{"compound": "Y3ScZn2", "space_group": "P4/mmm", "method": "DFT-r2SCAN", "Y-4d N(EF) per eV per Y atom": 1.03, "Sc-3d N(EF) per eV per Sc atom": 0.86, "Zn-3d N(EF) per eV per Zn atom": 0.015}
{"compound": "S2SeTl2", "space_group": "No. 36", "method": "r2SCAN+rVV10", "E_above_hull [meV per atom]": 29, "E_coh [eV atom⁻¹]": 2.97, "mass density [g/cc]": 6.82, "heat of formation with spin-orbit effects included [eV atom⁻¹]": -0.198}